Simulation summary

Task: estimate the ωB97M(2)//PBE0-D3(BJ) result for the gas-phase reaction AlH2(iPr-amd) → AlH2(CH3) + CH3CH(CH3)NCNCH(CH3)CH3 (iPr-amd: N,N'-diisopropylacetamidinate) (remark: not checked against measurements).
Answer: reaction enthalpy Δ_rH at T = 298 K 269.4 kJ mol⁻¹

Task: estimate the RPBE//rev-vdW-DF2 result for H loss from cyclo[CH2CH2CH2CH2CH]* to the surface, giving cyclo[CH2CH2CH2CHCH]* + H*, on Co/Si-terminated CoSi(100).
Answer: forward activation barrier from the adsorbed reactant 0.59 eV